Computed values

## InGaZnO$_4$ quenched into the amorphous state at 3 K ps⁻¹, O atom (bonded to 1 In, 1 Ga and 1 Zn at 1.87 to 2.06 Å), defect-free, quenched sample 3
r2SCAN results
remark: such values missed their lab check; a learned potential made the glass
nuclear quadrupole coupling constant C_Q of ¹⁷O: 4.35 MHz
asymmetry η$_Q$ of the quadrupole coupling tensor: 0.41

## amorphous In-Ga-Zn oxide (In:Ga:Zn = 4:2:3), O atom (bonded to 2 In and 2 Zn; 3.21 Å from the defect) at an O vacancy (charge 0; the missing O was bonded to 2 In, 1 Ga and 1 Zn; nearest metals In at 1.7 Å, Zn at 1.9 Å, In at 2.5 Å, Ga at 2.6 Å and Zn at 3.5 Å)
LAK on r2SCAN geometries results
remark: such values missed their lab check; a learned potential made the glass; it may ionize in a larger cell
nuclear quadrupole coupling constant C_Q of ¹⁷O: -3.04 MHz

## In-Ga-Zn oxide (amorphous, 1:1:4 metal atomic ratio), O atom (bonded to 1 In and 3 Zn at 1.97 to 2.12 Å), defect-free, quenched sample 3
r2SCAN results
remark: such values missed their lab check; a learned potential made the glass
nuclear quadrupole coupling constant C_Q of ¹⁷O: 2.16 MHz
asymmetry η$_Q$ of the quadrupole coupling tensor: 0.81

## amorphous form of Ga$_2$O$_3$, O atom (neighbours Ga at 1.90 Å (which has 5 O), Ga at 1.97 Å (3 O), Ga at 2.17 Å (5 O); 3.02 Å from the defect) at interstitial H (charge -1; as H on metal; nearest metals Ga at 1.5 Å, Ga at 2.3 Å, Ga at 3.0 Å, Ga at 3.4 Å and Ga at 3.5 Å)
r2SCAN results
remark: such values missed their lab check; a learned potential made the glass; usually not the lowest form at this charge; includes a lasting rearrangement of the glass
nuclear quadrupole coupling constant C_Q of ¹⁷O: 3.82 MHz
asymmetry η$_Q$ of the quadrupole coupling tensor: 0.55